[PBEsol] B1 CaTe, -3% biaxial strain in the (111) plane, other dimensions held: nearest-neighbor distance averaged over all atoms = 3.083 angstrom, shortest Te–neighbor distance in the first coordination shell = 3.083 angstrom, distance from Te to its farthest first-shell neighbor = 3.083 angstrom
[PBEsol] D03 AlCu3, +2.4% biaxial strain in the (001) plane, other dimensions held: nearest-neighbor distance averaged over all atoms = 2.538 angstrom, shortest Cu–neighbor distance in the first coordination shell = 2.538 angstrom, distance from Cu to its farthest first-shell neighbor = 2.538 angstrom